First-principles data

HfSnSi2O8 in No. 82 was studied in MACE-MPA-0 (machine-learned potential), where its second-order elastic constant C44 equals 57.82 GPa, its highest Γ-point phonon frequency of the simulation cell equals 853.0 cm⁻¹, its Poisson's ratio (Voigt–Reuss–Hill average) equals 0.329, its longitudinal acoustic velocity (polycrystalline average) equals 6.989 km/s, its S-wave velocity of the polycrystalline material equals 3.527 km/s and its Debye temperature (elastic) equals 546.5 K.